DFT results

Task: estimate the HSEsol result for Nb<sub>4</sub>Mo (I4/m, no. 87) (biaxially strained by -1% in the (001) plane).
Answer: calculated band gap 0.00 eV

Q: What does DFT (LDA) give for V<sub>2</sub>CuAl (P4/mmm, no. 123)?
A: The calculated band gap is 0.00 eV.